Simulation summary

- Rh4Ir2Pd intermetallic (space group R-3m): r²SCAN mean atoms-in-molecules (AIM) basin volume for Rh 13.7 Å3, mean atoms-in-molecules (AIM) basin volume for Ir 14.5 Å3, mean atoms-in-molecules (AIM) basin volume for Pd 14.3 Å3
- C3H3O3N2Br (space group P2_1/m): r2SCAN+rVV10 mean atoms-in-molecules (AIM) basin volume for C 7.9 Å3, mean atoms-in-molecules (AIM) basin volume for H 6.2 Å3, mean atoms-in-molecules (AIM) basin volume for O 14.4 Å3, mean atoms-in-molecules (AIM) basin volume for N 10.4 Å3, mean atoms-in-molecules (AIM) basin volume for Br 30.8 Å3
- CePtBr6 (space group C2/m): r2SCAN+rVV10 mean atoms-in-molecules (AIM) basin volume for Ce 19.0 Å3, mean atoms-in-molecules (AIM) basin volume for Pt 20.9 Å3, mean atoms-in-molecules (AIM) basin volume for Br 36.1 Å3
- strontium molybdenum telluride SrMo6Te8 (space group R-3): r2SCAN+rVV10 mean atoms-in-molecules (AIM) basin volume for Sr 19.9 Å3, mean atoms-in-molecules (AIM) basin volume for Mo 15.5 Å3, mean atoms-in-molecules (AIM) basin volume for Te 33.8 Å3